Computed values

Sc3Ti2N3O4 (space group I-4m2, No. 119) | SevenNet-0 (machine-learned potential) (remark: without LO-TO splitting) | highest Γ-point phonon frequency 882 1/cm
NbVNi6 (space group C2/m) | MACE-MPA-0 (machine-learned potential) (remark: without LO-TO splitting) | highest Γ-point phonon frequency 248 1/cm
TaMnNiAl (space group F-43m, No. 216) | GGA-PBE (remark: without LO-TO splitting) | highest Γ-point phonon frequency 307 1/cm
1T-HfSe2 (space group P-3m1) | PBE+D3(BJ) (remark: without LO-TO splitting) | highest Γ-point phonon frequency 218 1/cm
Pb2Hg2SeTe3 (space group Pm, No. 6) | SevenNet-0 (machine-learned potential) (remark: without LO-TO splitting) | highest Γ-point phonon frequency 134 1/cm
HfSiC2 (space group P3m1, No. 156) | PET-OMat-S+D3(BJ) (machine-learned potential) (remark: without LO-TO splitting) | highest Γ-point phonon frequency 863 1/cm
WSeTe, sheet, +2.25% uniaxial strain along a shortest lattice vector | Stillinger-Weber (force field) (remark: without LO-TO splitting) | highest Γ-point phonon frequency 343 1/cm
cubic double perovskite Ba2BiTaO6, uniaxial strain ∥ [001]: +1.5% | PET-MAD-S 1.6+D3(BJ) (machine-learned potential) (remark: without LO-TO splitting) | highest Γ-point phonon frequency 788 1/cm